{"compound": "m-hafnium oxide", "system": "strontium–hydrogen defect pair (Sr_Hf–H_i), ground-state configuration in each charge state", "method": "HSE06 hybrid DFT", "remark": "the pair may not be bound; it may have changed its form; not checked against measurements", "ΔE_form (-2% biaxial strain, (001) plane, q = -3, E_F at VBM) [meV]": 493}